Computed values

formula & space group & system & expt. & functional & result \\
\hline
GaTaO$_{4}$ & P$\bar{4}$2$_{1}$m, no. 113 & - & - & HSE06 hybrid DFT & calculated density 8.044 g cm⁻³; ⟨d$_{NN}$⟩ 1.950 Å \\
C8H8I4 & P21/c & - & - & HSE06+D3 & calculated density 3.173 g cm⁻³; ⟨d$_{NN}$⟩ 1.341 Å; unit cell dimension a 6.971 Å; b-axis length 13.34 Å; c 8.866 Å; conventional unit-cell parameter β 129.0 ° \\
MgPb3SnTe5 & R3m & - & - & r2SCAN meta-GGA & calculated density 7.131 g cm⁻³; ⟨d$_{NN}$⟩ 3.165 Å; unit cell dimension a 4.510 Å; c 55.62 Å; average Te-site bond length (6 nearest neighbors) 3.199 Å \\
CrZn$_{3}$ & I4/mmm, no. 139 & ferromagnetic (100) planes stacked antiferromagnetically & - & DFT (PBEsol) & calculated density 7.574 g cm⁻³; ⟨d$_{NN}$⟩ 2.624 Å \\
PdS & P6$_{3}$/mmc, no. 194 & - & PdS (tetragonal, P42/m): density = 6.7 g/cm³ (298 K) & r2SCAN meta-GGA & calculated density 7.074 g cm⁻³; ⟨d$_{NN}$⟩ 2.533 Å; unit cell dimension a 3.604 Å; c 5.778 Å; average S-site bond length (6 nearest neighbors) 2.533 Å \\
NbVAu$_{8}$Ag$_{2}$ & P4/mmm, no. 123 & - & - & DFT (PBEsol) & calculated density 16.19 g cm⁻³; ⟨d$_{NN}$⟩ 2.814 Å; unit cell dimension a 2.845 Å; c 24.52 Å; average V-site bond length (12 nearest neighbors) 2.763 Å \\
SrCa$_{3}$MgIn$_{3}$ & R$\bar{3}$m, no. 166 & R$\bar{3}$m ordering, 50% unlike pairs & - & r2SCAN meta-GGA & calculated density 3.985 g cm⁻³; ⟨d$_{NN}$⟩ 3.347 Å; unit cell dimension a 5.533 Å; c 54.39 Å \\
fluorite TiO2 & Fm-3m & - & TiO2 (rutile, P42/mnm): density = 4.24 g/cm³ & r2SCAN meta-GGA & calculated density 4.789 g cm⁻³; ⟨d$_{NN}$⟩ 2.080 Å; unit cell dimension a 4.803 Å; average Ti-site bond length (8 nearest neighbors) 2.080 Å \\